SevenNet-0 (machine-learned potential) predicts that MnPtGa [P6_3/mmc] (biaxial ε_∥ = -0.8%, (0001) plane) has an energy relative to the unstrained cell of 1.434 meV/atom and a mean in-plane stress, positive in tension of -1.938 GPa.

PET-OMAD-S (machine-learned potential) predicts that HfTi3Si8 [Pmm2] has a lowest optical phonon at the zone centre (negative if imaginary) of 98.35 cm⁻¹.

HSE06@PBE predicts that wurtzite AlSb [P63mc] (-4.5% biaxial strain in the (0001) plane, other dimensions held) has a calculated band gap of 1.39 eV. Experiment gives unstrained AlSb (phase not stated) a band gap of 1.6 eV (indirect, approximate absorption edge, optical absorption).

DFT (PBEsol) gives Ga4Te [P-42_1c] a volume of 21.0 Å³ per atom.